Simulation summary

- antipolar orthorhombic (Pbca) Hf0.5Zr0.5O2, clamped to the polar phase's (101) plane at -3% biaxial strain, in its own lowest orientation, one quasi-random Hf16Zr16O64 cell: r2SCAN meta-GGA (remark: not checked against measurements) minimum pseudocubic lattice parameter 4.899 Å, intermediate-length cell edge in the pseudocubic setting 5.065 Å, long-axis lattice parameter of the pseudocubic cell 5.245 Å
- antipolar orthorhombic (Pbca) HfO2 with La on 12.5% of the cation sites and compensating vacancies on 3.12% of the O sites, with the dopants clustered on neighbouring sites, stress-free, Hf28La4O62 cell: r2SCAN meta-GGA (remark: not checked against measurements) minimum pseudocubic lattice parameter 5.080 Å, intermediate-length cell edge in the pseudocubic setting 5.168 Å, long-axis lattice parameter of the pseudocubic cell 5.278 Å
- polar orthorhombic HfO2 (space group 29) with a cation-site Ce fraction of 6.25%, clamped to the polar phase's (001) plane at +3% biaxial strain, in its own lowest orientation, one quasi-random Hf30Ce2O64 cell: r2SCAN+rVV10 (remark: not checked against measurements) minimum pseudocubic lattice parameter 4.957 Å, intermediate-length cell edge in the pseudocubic setting 5.197 Å, long-axis lattice parameter of the pseudocubic cell 5.409 Å
- Y/Nb co-substituted Pca2₁ HfO2 (Y on 6.25% of cation sites, Nb on 6.25% of cation sites), clamped to the polar phase's (001) plane at +2% biaxial strain, in its own lowest orientation, one quasi-random Hf28Y2Nb2O64 cell: r2SCAN+rVV10 (remark: not checked against measurements) minimum pseudocubic lattice parameter 4.973 Å, intermediate-length cell edge in the pseudocubic setting 5.131 Å, long-axis lattice parameter of the pseudocubic cell 5.345 Å
- monoclinic P21/c ZrO2 co-doped with Ca (6.25%) and Mo (6.25%) on the cation sublattice, stress-free, one quasi-random Zr28Ca2Mo2O64 cell: HSE06 hybrid DFT (remark: not checked against measurements) minimum pseudocubic lattice parameter 5.153 Å, intermediate-length cell edge in the pseudocubic setting 5.194 Å, long-axis lattice parameter of the pseudocubic cell 5.341 Å
- Al/W co-doped orthorhombic Pbcn HfO2 with 12.5% Al and 6.25% W on the cation sites, stress-free, one quasi-random Hf26Al4W2O64 cell: DFT (PBEsol) (remark: not checked against measurements) minimum pseudocubic lattice parameter 4.838 Å, intermediate-length cell edge in the pseudocubic setting 5.130 Å, long-axis lattice parameter of the pseudocubic cell 5.656 Å
- barium-doped Hf0.5Zr0.5O2 in the polar Pca2_1 phase, Ba on 3.12% of cation sites with compensating V_O on 1.56% of O sites, clamped to the polar phase's (111) plane at +3% biaxial strain, in its own lowest orientation, one quasi-random Zr16Hf15BaO63 cell: DFT-LDA (remark: not checked against measurements) minimum pseudocubic lattice parameter 5.066 Å, intermediate-length cell edge in the pseudocubic setting 5.087 Å, long-axis lattice parameter of the pseudocubic cell 5.278 Å
- antipolar Pbca-ZrO2 with 12.5% of the host cations replaced by yttrium and 3.12% of the oxygen sites left vacant to compensate, clamped to the polar phase's (111) plane at 0% biaxial strain, in its own lowest orientation, one quasi-random Zr28Y4O62 cell: DFT-LDA (remark: not checked against measurements) minimum pseudocubic lattice parameter 5.044 Å, intermediate-length cell edge in the pseudocubic setting 5.104 Å, long-axis lattice parameter of the pseudocubic cell 5.188 Å
- antipolar Pbca-ZrO2 with 6.25% of the host cations replaced by europium and 1.56% of the oxygen sites left vacant to compensate, stress-free, one quasi-random Zr30Eu2O63 cell: r2SCAN+rVV10 (remark: not checked against measurements) minimum pseudocubic lattice parameter 5.054 Å, intermediate-length cell edge in the pseudocubic setting 5.117 Å, long-axis lattice parameter of the pseudocubic cell 5.278 Å
- Hf0.5Zr0.5O2:Gd,F (antipolar Pbca, Gd = 12.5% of cations, F = 6.25% of anions), stress-free, one quasi-random Hf14Zr14Gd4O60F4 cell: DFT (PBEsol) (remark: not checked against measurements) minimum pseudocubic lattice parameter 5.066 Å, intermediate-length cell edge in the pseudocubic setting 5.123 Å, long-axis lattice parameter of the pseudocubic cell 5.268 Å
- Si+Ti co-substituted ZrO2 with the tetragonal P42/nmc structure (cation-site fractions: 3.12% Si, 3.12% Ti), stress-free, one quasi-random Zr30SiTiO64 cell: r2SCAN meta-GGA (remark: not checked against measurements) minimum pseudocubic lattice parameter 5.078 Å, intermediate-length cell edge in the pseudocubic setting 5.082 Å, long-axis lattice parameter of the pseudocubic cell 5.235 Å
- lanthanum-doped ZrO2 in the polar Pca2_1 phase, La on 12.5% of cation sites with compensating V_O on 3.12% of O sites, clamped to the polar phase's (001) plane at 0% biaxial strain, in its own lowest orientation, one quasi-random Zr28La4O62 cell: DFT (PBEsol) (remark: not checked against measurements; the best-oriented polar phase is strongly distorted) minimum pseudocubic lattice parameter 5.127 Å, intermediate-length cell edge in the pseudocubic setting 5.181 Å, long-axis lattice parameter of the pseudocubic cell 5.257 Å
- barium-doped HfO2 in the polar Pca2_1 phase, Ba on 6.25% of cation sites with compensating V_O on 3.12% of O sites, clamped to the polar phase's (001) plane at +2% biaxial strain, in its own lowest orientation, one quasi-random Hf30Ba2O62 cell: r2SCAN meta-GGA (remark: not checked against measurements) minimum pseudocubic lattice parameter 4.995 Å, intermediate-length cell edge in the pseudocubic setting 5.130 Å, long-axis lattice parameter of the pseudocubic cell 5.401 Å
- antipolar orthorhombic (Pbca) HfO2 co-doped with 3.12 cat.% Mg and 3.12 cat.% Mo, stress-free, one quasi-random Hf30MgMoO64 cell: DFT (PBEsol) (remark: not checked against measurements) minimum pseudocubic lattice parameter 4.984 Å, intermediate-length cell edge in the pseudocubic setting 5.042 Å, long-axis lattice parameter of the pseudocubic cell 5.208 Å
- lanthanum-doped ZrO2 in the polar Pca2_1 phase, La on 6.25% of cation sites with compensating V_O on 1.56% of O sites, clamped to the polar phase's (001) plane at -3% biaxial strain, in its own lowest orientation, one quasi-random Zr30La2O63 cell: DFT-LDA (remark: not checked against measurements) minimum pseudocubic lattice parameter 4.890 Å, intermediate-length cell edge in the pseudocubic setting 5.082 Å, long-axis lattice parameter of the pseudocubic cell 5.304 Å
- Y/Nb co-substituted Pca2₁ ZrO2 (Y on 6.25% of cation sites, Nb on 6.25% of cation sites), clamped to the polar phase's (001) plane at +2% biaxial strain, in its own lowest orientation, one quasi-random Zr28Y2Nb2O64 cell: DFT (PBEsol) (remark: not checked against measurements) minimum pseudocubic lattice parameter 4.997 Å, intermediate-length cell edge in the pseudocubic setting 5.160 Å, long-axis lattice parameter of the pseudocubic cell 5.367 Å